compound  space group  system  functional  remark  result
elemental silicon-I  -  tellurium substitutional, neutral charge state  r2SCAN  rough, as its electronic state depends on the k-points  d(Te–Si) to the closest Si atom 2.64 Å; distance from Te to each of its 2nd to 4th closest Si neighbours 2.68 Å
zinc-blende gallium(III) antimonide  -  potassium replacing gallium  r2SCAN+rVV10 with HSE06 band edges  a further charge may be stable  highest stable charge state 0.00 e; minimum stable charge state -2 e
oxygen interstitial near the interface between orthorhombic Hf0.5Zr0.5O2(100) and amorphous SiO2  -  5.6 Å into the orthorhombic Hf0.5Zr0.5O2 from interface 2, bonded to 2 Hf + 1 O at charge 0, bonded to 2 Hf + 1 Zr at charge -2  HSE06  one site in one model; a metastable level; this method missed its lab check; includes rebonding  vertical transition level ε_v(-1 → 0) above the orthorhombic Hf0.5Zr0.5O2 valence band maximum 0.20 eV; lattice relaxation energy following the vertical -1 → 0 transition 2.68 eV; configuration-coordinate difference ΔQ between the 0 and -1 charge states 4.3 amu^½ Å
non-crystalline In-Zn oxide of metal composition In:Zn = 1:3  -  O atom (neighbours Zn at 1.92 Å (which has 4 O), Zn at 1.95 Å (3 O), Zn at 1.98 Å (4 O), Zn at 2.05 Å (4 O); 2.71 Å from the defect) at an O vacancy (charge 0; the missing O was bonded to 1 In and 3 Zn; nearest metals Zn at 1.5 Å, Zn at 1.5 Å, In at 2.1 Å, Zn at 2.5 Å and Zn at 3.0 Å)  LAK with a full core hole on r2SCAN geometries  such values missed their lab check; a learned potential made the glass; it may ionize in a larger cell  ΔE_onset (O K-edge XAS, relative to the same atom without the defect) -0.55 eV; O K-edge absorption centroid shift relative to the same atom without the defect -0.22 eV
non-crystalline Ga-Zn oxide of metal composition Ga:Zn = 1:1  -  O atom (bonded to 3 Ga; 2.89 Å from the defect) at an O vacancy holding one H (charge +1; as H on metal; the missing O was bonded to 2 Ga and 1 Zn; nearest metals Ga at 1.8 Å, Zn at 2.0 Å, Ga at 2.8 Å, Ga at 3.5 Å and Ga at 3.6 Å)  LAK on r2SCAN geometries  such values missed their lab check; a learned potential made the glass  ¹⁷O C_Q 4.94 MHz
fluorinated α-Al2O3(0001) with 15.3 F/nm²  -  reaction Al(CH3COO)* + F* + CH3COOH(g) → Al(CH3COO)2* + HF(g) at a top Al atom (originally bonded to 3 O and 3 F), 1.37 nm² surface cell  HSE06-D3(BJ)//r2SCAN+rVV10  not checked against measurements  ligand uptake energy (negative = exothermic) 0.77 eV
monoclinic HfO2  P21/c  Ba on Hf's site next to interstitial H, charge 0, spin 1/2, about C1 symmetry, nucleus: Hf with 8 O at 2.04 to 2.88 Å, 2.15 Å from the atom with the most spin  DD-PBE0 on HSE06 geometries  this charge is never the stable one; the isotropic part lacks core polarization  isotropic hyperfine coupling constant of ¹⁷⁷Hf -9.72 MHz; dipolar ¹⁷⁷Hf hyperfine coupling constant T (A∥ = a_iso + 2T) -0.51 MHz
O-substituted wurtzite AlN (anion-site fraction 6.25%) with compensating cation vacancies (cation-site fraction 2.08%)  -  (0001) film at +3% biaxial strain, Al47N45O3 cell, uniform polarization reversal through the layered hexagonal structure  r2SCAN+rVV10  -  average volume per cation in the transition-state structure 18.75 Å^3; transition-state c/a ratio 1.325; calculated bandgap (at the transition state) 4.16 eV
Pd adatom on the Si-terminated (001) surface of MnP-type PdSi  -  lowest-energy termination, no surface reconstruction  PBEsol  the same calculation in r2SCAN missed its lab check on pure metals' adatoms; its lowest form is 2 × Si vacancy plus 2 × Si adatom plus Pd adatom; a lower path may exist; a lower form of the defect may exist; may depend on the cell's size; this ideal face wouldn't be stable in equilibrium  activation energy for migration along [010] 1.37 eV; hopping barrier along [010] measured from the deepest metastable state on the hop path 1.06 eV; relative saddle energy (path ∥ [010], unreconstructed defect taken as zero) 0.73 eV; migration energy barrier transverse to [010] 1.86 eV; migration barrier across [010] relative to the lowest metastable state on the path 1.27 eV; saddle-point energy E_sp for jumps transverse to [010], measured from the unreconstructed defect 1.21 eV
the reaction cyclo[C(CHCH2)CHCHCHCH]* → cyclo[C(CHCH)CHCHCHCH]* + H* on Al/Ru-terminated RuAl(110)  -  -  optB88-vdW//rev-vdW-DF2  not checked against measurements  reaction energy with each species adsorbed separately -0.18 eV
1st TS of Sc-N scission in ScN wet etching (etchant HCl, water solvent, cluster model Sc(OH)2(H2O)-NHSc(OH)2(H2O))  -  3 further explicit waters, etchant at 1 mol/L, its parts already together, a path on which the metal first binds the new group; at this point: Sc-Cl forms  ωB97M-V/SMD//B3LYP-D4  -  Wiberg bond order of the Sc–Cl bond being formed 0.21
reaction Ni(acac)2* → Ni(acac)* + acac* on Al/Ni-terminated NiAl(110) precovered with 21.9 Ni per nm²  -  1.64 nm² cell, acac: acetylacetonate  RPBE//rev-vdW-DF2  may include the slab's own magnetism; only an estimate, as no saddle converged; it binds differently on the clean surface; the clean surface's value is doubtful  change in transition-state energy from the clean surface, with both energies relative to the gas -0.35 eV
orthorhombic ordered Mg0.5Zn0.5O  Pmc21  erbium replacing zinc, ordered alloy, μ(Er) = 0 eV, μ(Zn) = 0 eV, with μ = 0 for each pure element  r2SCAN with HSE06 band edges  the guest's 4f shell is frozen; not checked against measurements  energy of formation for net charge +1 with the electron chemical potential at the VBM -6.57 eV; formation energy ΔE_f with the Fermi level at the center of the bandgap -4.64 eV
hexagonal dipalladium silicide (Pd2Si)  P-62m  cobalt replacing silicon, lowest-energy inequivalent site  r2SCAN  -  q_Bader(Co) 0.39 e; magnetic moment on the Co atom 2.08 Bohr magnetons; relaxation volume 3.5 Å^3; minimum Co-Si distance 2.50 Å; minimum Co-Pd distance 2.51 Å
gas-phase ion-pair formation e⁻ + SnF(hmds) → SnF⁻ + hmds⁺ (rearranged) + e⁻  -  hmds: bis(trimethylsilyl)amido  B2GP-PLYP-D3(BJ)//ωB97X-D3(BJ)  not checked against measurements  thermochemical onset at 0 K 8.25 eV
Zr on the Al site at the 180° domain boundary on the (21-30) plane in wurtzite AlN  -  IDB* inversion domain boundary, kinks every 2½ unit cells, wall step by motion of these kinks, defect charge +1, 1 defect per 123 Å² of wall  r2SCAN on r2SCAN+rVV10 geometries  not checked against measurements; uncorrected for its images' field, which can attract the wall  energy barrier for the DW to step through the point defect, easy direction of motion 1.012 eV; barrier to the wall stepping through the defect in the less favorable direction 1.021 eV; overall energy barrier for the domain wall to pass the defect, easier direction 1.576 eV; overall barrier to wall passage through the defect, higher-barrier direction 1.576 eV
bare (10-10) face of GaN  -  C atom (in C6O5W; bonded to O and W; one of 4 alike) of reacted W(CO)6 (split into C6O5W (on Ga and N) and O (on Ga)), adsorbed at a surface density of 1.01 × 10¹⁴ per cm²  r2SCAN+rVV10  other products may be lower  d_C-O 1.14 Å; d_C-W 2.03 Å; height along the surface normal, measured from the adsorbate-free slab's topmost heavy atom 3.3 Å
Ni2Al3  P-3m1  He trapped at a vacancy of Al, the lowest of the inequivalent Al sites, He next to 5 Ni and 3 Al  r2SCAN  -  ħω_min of the three He normal modes (frozen host) 37 meV; second-lowest of the three local vibrational mode energies of He (host atoms fixed) 37 meV; vibrational quantum hν of He in a rigid host (stiffest of three modes) 40 meV
B1 magnesium monoxide  -  titanium–boron complex (Ti_Mg–B_Mg), charge +2, spin 1/2, about C1 symmetry, nucleus: O with 5 Mg at 2.09 to 2.14 Å and 1 Ti at 2.15 Å, 2.15 Å from the atom with the most spin  PBEsol on HSE06 geometries  -  isotropic hyperfine interaction with the oxygen-17 nucleus 1.85 MHz; anisotropic ¹⁷O hyperfine coupling constant b (A∥ = a + 2b) -2.73 MHz; nuclear quadrupole coupling constant of ¹⁷O -0.78 MHz; site spin magnetisation (Voronoi-cell integration) 0.021 electrons
Pb-doped Sr5Ti4O13 (Ruddlesden-Popper phase, 4 Sr replaced per 2 formula units)  -  lowest-energy configuration found, zero stress, SG P-1, ideal RP-cell axes a ≤ b  r2SCAN+rVV10  not checked against measurements  a 3.892 Å; b-axis length 3.965 Å; unit cell parameter c 35.989 Å; volume per f.u. 277.12 Å^3; ⟨B–X–B⟩ angle (B = octahedral cation, X = bridging anion) 173.0 deg; largest cell-angle deviation Δθ_max from 90° 3.5 deg
O-vacancy defect near the HfO2(100) (orthorhombic)/SiO2 (amorphous) interface  -  at a depth of 1.8 Å inside the orthorhombic HfO2, measured from interface 2, with 3 Hf nearest neighbours  HSE06  one site in one model; not converged with the cell's size; this method missed its lab check  Fermi energy, from the orthorhombic HfO2 VBM, at which charge states +2 and +1 are equally stable 3.92 eV; (+2/+1) defect level below E_C of o-HfO2 2.11 eV; (+2/+1) charge transition level above the VBM of amorphous SiO2 4.33 eV; E_C − E_t (+2/+1, a-SiO2) 3.14 eV; Fermi energy, from the orthorhombic HfO2 VBM, at which charge states +1 and 0 are equally stable 4.04 eV; (+1/0) defect level below E_C of o-HfO2 1.99 eV
indium gallium zinc oxide (InGaZnO4)  -  O primary knock-on atom (PKA), Ga/Zn-ordered layered cell with b shortest and c longest, coordinated by 3 In and 1 Zn, 182-atom cell, 0 K, kick tilted about 3° from [-100], 30° off the closest bond direction, missing the In atom 1.9 Å downrange by 1.1 Å  r2SCAN molecular dynamics  this method missed its lab check in oxides; may be off, as a trajectory didn't conserve energy well; the damage is inferred, as a replacement chain ran right across the periodic cell; may depend on the k-points and the cell's size; from the kinematics of one head-on collision with a free atom  minimum incident H ion energy to transfer the threshold displacement energy (any surviving defect) 73.5 eV; minimum incident He ion energy to transfer the threshold displacement energy (any surviving defect) 25.6 eV; minimum incident B ion energy to transfer the threshold displacement energy (any surviving defect) 17.0 eV; minimum incident F ion energy to transfer the threshold displacement energy (any surviving defect) 16.5 eV; minimum incident Ar ion energy to transfer the threshold displacement energy (any surviving defect) 20.1 eV; minimum incident As ion energy to transfer the threshold displacement energy (any surviving defect) 28.3 eV
SiO2(101) (α-cristobalite, single SiOH: 4.9 nm⁻²)  -  C atom (in C7H14HfN3; bonded to H, 2 C and Hf; one of 5 alike) of the adsorbed product of the step O-Hf(C5H5)(NMe2)2* + N2H4 → O-Hf(C5H5)(NMe2)(NHNH2)* + HNMe2 (earlier: HfCp(NMe2)3 binds at O-H and loses NMe2 as HNMe2), adsorbed at a surface density of 0.61 × 10¹⁴ per cm²  r2SCAN+rVV10  the product may have lower forms  d_C-H 1.08 Å; shortest C-C bond distance 1.41 Å; longest C–C bond length 1.42 Å; d_C-Hf 2.53 Å; height along the surface normal, measured from the adsorbate-free slab's topmost heavy atom 2.1 Å
(0001)-oriented wurtzite Al0.67Sc0.33N between short-circuited titanium-terminated TiN(111) electrodes  -  8 cation planes thick, ordered alloy with zigzag chains of the rarer cation, rock-salt TiN strained to fit the film, single domain, with In in place of all the outermost cations at its top interface, polarized away from the top interface  r2SCAN+rVV10  not checked against measurements; the electrode is strained by up to 5.6%; an interface reacted  change in electron barrier height at the top interface relative to the stoichiometric interface 1.20 eV
c-diindium trioxide  -  silver replacing indium, charge -1, spin 1/2, on the In site with 6 O at a mean 2.19 Å, about C2 symmetry, nucleus: Ag with 6 O at 2.12 to 2.52 Å, part of the defect and with the most spin  HSE06  transition-metal guests' couplings missed their lab check; the orbital term is left out, and may be large  weakest principal component of the silver-107 hyperfine interaction 91.9 MHz; ¹⁰⁷Ag A-tensor principal component (second largest in magnitude) 93.2 MHz; largest-magnitude principal value of A(¹⁰⁷Ag) 196 MHz; core-polarization part of the isotropic ¹⁰⁷Ag hyperfine coupling 21.1 MHz
vacancy-compensated Al-doped ZnO in the layered hexagonal phase, kept flat, with 12.5% Al and 6.25% vacancies per cation site  -  unstressed, disorder represented by a single Zn39Al6O48 quasirandom cell  r2SCAN  the same calculation in HSE06 missed its lab check  calculated bandgap (counting any defect levels) 1.65 eV
wurtzite AlN  P63mc  Ge on Al's site next to Zr on Al's site, charge 0, atom: N with 3 Al at 1.80 to 2.00 Å and 1 Zr at 2.01 Å, 2.0 Å from the defect  r2SCAN ΔSCF  such values missed their lab check  N 1s binding energy shift with respect to the pristine bulk -1.47 eV; initial-state component of the nitrogen 1s XPS chemical shift, referenced to the defect-free host -1.17 eV; final-state term of the N 1s CLS (referenced to the defect-free bulk) -0.30 eV
non-crystalline In-Ga oxide of metal composition In:Ga = 1:5  -  Ga atom (bonded to 5 O at 1.87 to 2.18 Å), defect-free, melt-quenched sample 4  HSE06 on r2SCAN geometries  such values missed their lab check; a learned potential made the glass  C_Q (e²qQ/h) of ⁷¹Ga -19.0 MHz
interstitial hydrogen near the interface between amorphous ZrO2 and the underlying amorphous Al2O3  -  5.8 Å inside a-ZrO2 from interface 2, coordinated by 1 O (q = +1) or 2 Zr (q = -1)  HISS  one site in one model; a metastable level in HSE06; the H stays a proton, with its electrons on the stack's own atoms; the same calculation in HSE06 missed its lab check  (0/-1) charge transition level above the VBM of amorphous ZrO2 3.46 eV
single Ti atom adsorbed on Ni(100)  -  -  RPBE  the same calculation in r2SCAN+rVV10 missed its lab check on barriers  surface migration energy by the hopping mechanism, easiest direction 0.607 eV; E_a for exchange with a surface atom 0.936 eV
ordered Hf0.5Zr0.5O2  Pc  lanthanum–aluminum complex (La_Hf–Al_Zr), polar orthorhombic phase, Hf and Zr in alternate (001) planes, charge -1, spin 1/2, about C1 symmetry, nucleus: O with 1 O at 2.11 Å, 1 Zr at 2.12 Å and 2 Hf at 2.13 to 2.17 Å, 2.11 Å from the atom with the most spin  HSE06  this charge is never the stable one  PAW-sphere p spin population of the atom 0.398 electrons
gas-phase reaction Ga(SiCl3)Cl2 → GaCl2 + SiCl3  -  -  a collision-limit estimate on CCSD(T)//PBE0-D3(BJ)  not checked against measurements  log10(k∞,max/s⁻¹) at 400 °C -2.9